Calculated properties

* Co in Fm-3m, kink in the A step (close-packed, with a square microfacet) on the (111) surface, unreconstructed, from the vicinal (9 7 13) surface with kinks 6.1 Å apart and terraces 8.2 Å wide: LDA on rescaled PBEsol geometries (remark: the same calculation in r2SCAN+rVV10 missed its lab check) kink formation energy Ek 184 meV, average thermal kink spacing estimated at 25 °C for non-interacting kinks 160 nm, average thermal kink spacing estimated at 200 °C for non-interacting kinks 11 nm, average thermal kink spacing estimated at 400 °C for non-interacting kinks 3.2 nm